{"formula": "InP (indium phosphide)", "case": "complex of substitutional cadmium on the indium site and substitutional cadmium on the indium site, charge -1, spin 1/2, about C2v symmetry, nucleus: P with 3 In at 2.54 to 2.55 Å and 1 Cd at 2.58 Å, 4.14 Å from the atom with the most spin, mean of 2 alike", "xc": "HSE06 hybrid DFT", "remark": "probably depends on the cell's size; the isotropic part lacks core polarization", "isotropic ³¹P hyperfine coupling a [MHz]": 53.1, "axial ³¹P hyperfine coupling b (A∥ = a + 2b) [MHz]": 38.4}
{"formula": "zinc-blende GaP", "sg": "F-43m", "case": "Si on Ga's site next to a vacancy of P, charge -1, spin 1/2, about C1 symmetry, nucleus: P with 4 Ga at 2.35 to 2.39 Å, 2.39 Å from the atom with the most spin", "xc": "HSE06 hybrid DFT", "remark": "a lower, rearranged state exists; the isotropic part lacks core polarization", "isotropic ³¹P hyperfine coupling a [MHz]": 129, "axial ³¹P hyperfine coupling b (A∥ = a + 2b) [MHz]": 15.9}